First-principles data

| formula | symmetry | case | theory | isotropic ¹⁴N hyperfine coupling a [MHz] | axial ¹⁴N hyperfine coupling b (A∥ = a + 2b) [MHz] | quadrupole coupling eQVzz/h of ¹⁴N [MHz] | field-gradient asymmetry η | net spin on the atom (in its Voronoi cell) [electrons] | net s spin on the atom (in its PAW sphere) [electrons] |
|---|---|---|---|---|---|---|---|---|---|
| wurtzite aluminum nitride | P6_3mc | Zr atom occupying an Al lattice site next to an O atom occupying a N lattice site, charge -1, spin 1/2, about Cs symmetry, nucleus: N with 4 Al at 1.89 to 1.92 Å, 3.51 Å from the atom with the most spin, mean of 2 alike | HSE06 | 8.88 | 0.70 | 0.23 | 0.68 | 0.026 | 0.003 |